Calculated properties

Within ωB97M-V//r2SCAN+rVV10, the reaction Zr(OCH3)3* + F* → ZrF(OCH3)3(g) at the added Zr atom (originally bonded to 6 F) on β-ZrF4(100) with one extra ZrF4 unit (in-plane supercell area: 1.54 nm2) (remark: not checked against measurements) is found to have a desorption energy (E_des) of the etch product of 3.10 eV.